Computed values

Compound, Symmetry, System, Theory, Remark, Specific surface energy [J m⁻²]
KGa3Al2SnP6, R3m, (0001) surface, r2SCAN, may be polar, 0.60
AlHf2TaO8, I-42m, (112) surface, PBEsol, -, 1.27
Fe2Ni (10-10) surface, P-3m1, -, r2SCAN, -, 2.37
Al5BO5 (11-22) surface, P3, -, r2SCAN, may be polar, 1.65
HoIrOs3P12 (10-11) surface, R-3, -, r2SCAN, -, 1.80
Al4Ir3Os (101) surface, P4/mmm, -, r2SCAN, -, 2.86
CsCl-type indium monotelluride (310) surface, -, -, r2SCAN+rVV10, perhaps lowered by a distortion, 0.24
Al3Mg3N5 (11-20) surface, R3m, -, r2SCAN, -, 1.82
chalcopyrite MgSiP2, I-42d, (102) surface, r2SCAN, -, 0.91
YPb3, Pm-3m, (111) surface, r2SCAN, -, 0.41
CsInTe3Zn (110) surface, C2/c, -, r2SCAN+rVV10, -, 0.35
BeO5TaY (110) surface, C2/c, -, r2SCAN, perhaps lowered by a distortion, 0.91